Simulation summary

Within B3LYP, ScSiGeTaO8 (I-4m2) (biaxially strained by +0.8% in the (001) plane) is found to have a calculated lowest direct bandgap of 5.998 eV.

C4H12Si (Pnma) was studied in rVV10, where its calculated lowest direct bandgap equals 5.584 eV.